## SiO2 (amorphous, dried, strained and exposed Si, free OH: 1.4/nm²), C atom (bonded to 3 H and C) of intact adsorbed BuOH, surface concentration Γ = 0.69 nm⁻²
r2SCAN ΔSCF on r2SCAN+rVV10 geometries results
remark: its lab check passed, but had no case like this; one small patch, and a learned potential made the glass; the surface is metastable, as it has a lower form
C 1s XPS peak position on a binding-energy scale zeroed at the adsorbate-free surface's vacuum level and calibrated with one measured line: 290.55 eV